crystal, space group, case, functional, remark, local p-channel spin population (PAW-sphere projection) [electrons]
alpha-Al2O3, R-3c, "interstitial Ni, charge +1, spin 1/2, about Ci symmetry, nucleus: O with 4 Al at 1.88 to 2.05 Å and 1 Ni at 2.01 Å, 2.01 Å from the atom with the most spin, mean of 4 alike", HSE, -, 0.022
monoclinic hafnium(IV) oxide, -, "substitutional tantalum on the hafnium site paired with substitutional barium on the hafnium site, charge 0, spin 1/2, about C1 symmetry, nucleus: O with 1 O at 2.04 Å and 4 Hf at 2.13 to 2.77 Å, with the most spin", HSE, this charge is never the stable one, 0.457